Simulation summary

Q: What does r²SCAN give for rhombohedral O2 Sc1 Y1 (11-20) in R-3m (film 10.6 angstroms in thickness)?
A: The mean distance to the closest neighbouring atom is 2.063 Å, the z_max − z_min of the slab's atomic positions is 8.827 Å and the separation of the closest pair of atoms is 1.972 Å.

Q: What does r²SCAN give for monoclinic Ca2 Cu9 Sr1 (100) in C2/m (film 4.2 angstroms in thickness)?
A: The mean distance to the closest neighbouring atom is 2.553 Å, the z_max − z_min of the slab's atomic positions is 3.065 Å and the separation of the closest pair of atoms is 2.401 Å.

Q: What does r²SCAN give for orthorhombic Pd1 Yb1 Zn1 (001) in Pnma (film 3.9 angstroms in thickness)?
A: The mean distance to the closest neighbouring atom is 2.577 Å, the z_max − z_min of the slab's atomic positions is 2.841 Å and the separation of the closest pair of atoms is 2.492 Å.

Q: What does r²SCAN give for hexagonal Be1 Hf1 Si1 (11-20) in P6_3/mmc (film 3.7 angstroms in thickness)?
A: The mean distance to the closest neighbouring atom is 2.375 Å, the z_max − z_min of the slab's atomic positions is 2.102 Å and the separation of the closest pair of atoms is 2.253 Å.

Task: estimate the r²SCAN result for cubic Al5 S8 (001) in F-43m (film 14.7 angstroms in thickness).
Answer: mean distance to the closest neighbouring atom 2.309 Å, z_max − z_min of the slab's atomic positions 12.78 Å and separation of the closest pair of atoms 2.227 Å

Q: What does r²SCAN give for orthorhombic Cd1 Hg2 S3 (100) in Cmc2_1 (film 6.2 angstroms in thickness)?
A: The mean distance to the closest neighbouring atom is 2.445 Å, the z_max − z_min of the slab's atomic positions is 4.297 Å and the separation of the closest pair of atoms is 2.406 Å.

Task: estimate the r²SCAN result for the (001) surface of alpha-Sr2VO4 in I4/mmm (6.3 Å film).
Answer: mean distance to the closest neighbouring atom 2.136 Å, z_max − z_min of the slab's atomic positions 3.958 Å and separation of the closest pair of atoms 1.901 Å

Q: What does r²SCAN give for tetragonal Al1 Ru3 Ta4 (110) in P4/mmm (film 4.2 angstroms in thickness)?
A: The mean distance to the closest neighbouring atom is 2.565 Å, the z_max − z_min of the slab's atomic positions is 2.351 Å and the separation of the closest pair of atoms is 2.493 Å.

Task: estimate the GGA-PBEsol result for a (101) film of MgZr2Au3 (about 12 Å thick ({301} on the underlying tetragonal axes), with Hg for the outermost Au).
Answer: mean distance to the closest neighbouring atom 2.843 Å, z_max − z_min of the atomic positions 11.35 Å and substituent–host NN distance in the slab 2.958 Å

Q: What does r²SCAN give for orthorhombic Mg5 Sb1 (100) in Cmmm (film 6.6 angstroms in thickness)?
A: The mean distance to the closest neighbouring atom is 3.105 Å, the z_max − z_min of the slab's atomic positions is 4.522 Å and the separation of the closest pair of atoms is 3.084 Å.

Q: What does GGA-PBEsol give for the (100) surface of Co3Ag2Al in C2/m (16.2 Å film) (remark: doubtful: the cells may differ in a second way, such as a distortion that only some of them made, so their differences needn't come from the stated change)?
A: The mean distance to the closest neighbouring atom is 2.472 Å, the z_max − z_min of the slab's atomic positions is 15.32 Å and the separation of the closest pair of atoms is 2.332 Å.

Task: estimate the r²SCAN result for the (010) surface of Hf2Te3 in P21/m (9.7 Å film).
Answer: mean distance to the closest neighbouring atom 2.773 Å, z_max − z_min of the slab's atomic positions 8.868 Å and separation of the closest pair of atoms 2.697 Å

Q: What does r²SCAN give for the (100) surface of CaCu2As2 in P4/nmm (6.2 Å film)?
A: The mean distance to the closest neighbouring atom is 2.550 Å, the z_max − z_min of the slab's atomic positions is 4.658 Å and the separation of the closest pair of atoms is 2.386 Å.

Task: estimate the GGA-PBEsol result for a (11-20) film of NiAuIn2 (about 8 Å thick, with Al for the outermost In).
Answer: mean distance to the closest neighbouring atom 2.473 Å, z_max − z_min of the atomic positions 6.021 Å and substituent–host NN distance in the slab 2.367 Å

Task: estimate the r²SCAN result for tetragonal Ag3 Te1 (100) in I4/mmm (film 8.5 angstroms in thickness).
Answer: mean distance to the closest neighbouring atom 2.796 Å, z_max − z_min of the slab's atomic positions 7.468 Å and separation of the closest pair of atoms 2.700 Å

Task: estimate the r²SCAN result for rhombohedral As1 Ga3 In1 Sb3 (11-20) in R3m (film 10.8 angstroms in thickness).
Answer: mean distance to the closest neighbouring atom 2.593 Å, z_max − z_min of the slab's atomic positions 9.892 Å and separation of the closest pair of atoms 2.412 Å

Task: estimate the r²SCAN result for tetragonal Co1 Ga1 Zr4 (101) in P4/mcc (film 8.3 angstroms in thickness).
Answer: mean distance to the closest neighbouring atom 2.607 Å, z_max − z_min of the slab's atomic positions 6.848 Å and separation of the closest pair of atoms 2.459 Å

Q: What does r²SCAN give for monoclinic Si4 Ti1 V1 (001) in C2/m (film 7.1 angstroms in thickness)?
A: The mean distance to the closest neighbouring atom is 2.436 Å, the z_max − z_min of the slab's atomic positions is 5.457 Å and the separation of the closest pair of atoms is 2.329 Å.

Task: estimate the r²SCAN result for tetragonal N1 Nb2 Zr1 (101) in P4/nmm (film 9.4 angstroms in thickness).
Answer: mean distance to the closest neighbouring atom 2.292 Å, z_max − z_min of the slab's atomic positions 8.130 Å and separation of the closest pair of atoms 2.041 Å

Task: estimate the r²SCAN result for monoclinic Br6 Na3 V1 (100) in C2 (film 10.1 angstroms in thickness).
Answer: mean distance to the closest neighbouring atom 2.639 Å and separation of the closest pair of atoms 2.433 Å

Task: estimate the r²SCAN result for tetragonal Au1 Mn1 Zn2 (100) in I-4m2 (film 8.0 angstroms in thickness).
Answer: mean distance to the closest neighbouring atom 2.688 Å, z_max − z_min of the slab's atomic positions 6.282 Å and separation of the closest pair of atoms 2.660 Å

Q: What does HSE give for rhombohedral Al1 Lu1 Mg1 O4 (11-20) in R3m (film 5.0 angstroms in thickness)?
A: The mean distance to the closest neighbouring atom is 1.897 Å, the z_max − z_min of the slab's atomic positions is 3.537 Å and the separation of the closest pair of atoms is 1.762 Å.

Task: estimate the r²SCAN result for trigonal Fe1 O6 Ru1 Sr1 (11-20) in P312 (film 5.0 angstroms in thickness).
Answer: mean distance to the closest neighbouring atom 1.848 Å, z_max − z_min of the slab's atomic positions 5.970 Å and separation of the closest pair of atoms 1.648 Å

Task: estimate the HSE result for the (100) surface of FeSeO4 in Pmn21 (11.9 Å film) (remark: not the ground state).
Answer: mean distance to the closest neighbouring atom 1.702 Å, z_max − z_min of the slab's atomic positions 11.57 Å and separation of the closest pair of atoms 1.612 Å